r2SCAN on HSE06 geometries predicts that a pair made of a magnesium substitutional on boron and a carbon substitutional on boron in h-BN in P6₃/mmc (at the measured lattice, charge -1, spin 1/2, about C1 symmetry, nucleus: B with 3 N at 1.44 to 1.46 Å, 2.48 Å from the atom with the most spin) (remark: this charge is never the stable one; in a test radical the isotropic part was over 25% off the all-electron value) has an a_iso(¹¹B) of 6.93 MHz and a dipolar hyperfine coupling T of ¹¹B (A∥ = a_iso + 2T) of 2.89 MHz.
HSE06 ΔSCF on r2SCAN geometries gives an O atom (neighbours Ga at 1.85 Å (which has 4 O), Ga at 1.91 Å (4 O), Ga at 1.96 Å (4 O); 2.23 Å from the defect) at an O vacancy (charge +2; the missing O was bonded to 3 Ga; nearest metals Ga at 1.8 Å, Ga at 2.3 Å, Ga at 2.4 Å, Ga at 2.5 Å and In at 3.5 Å) in a-In-Ga-O (cation ratio In:Ga = 1:5) (remark: not checked against measurements; a learned potential made the glass; without the cell's charged background, about 0.2 eV higher per unit of positive charge) an O 1s core-level shift (CLS) from the mean O binding energy in the pristine film of 1.21 eV.
RPBE on r2SCAN geometries gives the rhodium–vacancy pair moving on the nitrogen sublattice in tetragonal TiAlN₂ in I4₁/amd (an ordered alloy) (remark: not checked against measurements) a vacancy–solute binding energy, positive for attraction of 0.95 eV.
CCSD(T)//ωB97X-D3(BJ) predicts that the gas-phase dissociative electron attachment e⁻ + Ge(iPr)Cl3 → Ge(iPr)Cl2⁻ + Cl (remark: not checked against measurements) has a thermochemical threshold at 0 K of 1.17 eV.